DFT results

In the lab, NNb (cubic, Fm-3m) shows a thermal conductivity of 4.3 W/(m K). In the lab, NNb (phase not stated) shows a thermal conductivity of 4.2 W/(m K) (approximate value). DFT (r2SCAN) predicts that WC-type NNb (at 300 K) (remark: metallic, and in good metals electrons carry most of the heat; the lattice part leaves out scattering by electrons, so may be too high) has a κ_e at 300 K (Wiedemann–Franz, PBEsol) of 24 W/mK, a lattice contribution to the thermal conductivity parallel to a of 180 W/mK, a κ_L,b of 180 W/mK and a c-axis lattice thermal conductivity of 200 W/mK.
DFT (r2SCAN) gives Ge4Sc5 (Pnma) (at 300 K) (remark: metallic, and in good metals electrons carry most of the heat; the lattice part leaves out scattering by electrons, so may be too high) a κ_e at 300 K (Wiedemann–Franz, PBEsol) of 4.6 W/mK, a lattice contribution to the thermal conductivity parallel to a of 2.5 W/mK, a κ_L,b of 2.6 W/mK and a c-axis lattice thermal conductivity of 2.5 W/mK.
DFT (r2SCAN) gives Nb2O3 (C2/c) (at 300 K) (remark: metallic, and in good metals electrons carry most of the heat; the lattice part leaves out scattering by electrons, so may be too high) a Wiedemann–Franz electronic thermal conductivity at 300 K of 11 W/mK, a grain-interior phonon thermal conductivity parallel to a at 100 nm grain size of 12 W/mK, an intragrain lattice thermal conductivity along b for a grain size of 100 nm of 14 W/mK and a κ_L along c in a single 100 nm grain of 12 W/mK.
Experimentally, CoSi2 (Fm-3m) has a thermal conductivity of 51 W/(m K) (ceramic, 350 K). DFT (r2SCAN) gives fluorite-type CoSi2 (Fm-3m) (at 300 K) (remark: metallic, and in good metals electrons carry most of the heat; the lattice part leaves out scattering by electrons, so may be too high) a Wiedemann–Franz electronic thermal conductivity at 300 K of 81 W/mK, a lattice thermal conductivity of 24 W/mK, a monoisotopic lattice thermal conductivity of 24 W/mK, a κ_ph with boundary scattering for 100 nm grains of 16 W/mK, a lattice thermal diffusivity of 8.6 mm²/s, a C_V per unit volume of 2.79 MJ/(m³ K) and a mode-heat-capacity-weighted average anharmonic linewidth as a percentage of frequency of 0.82.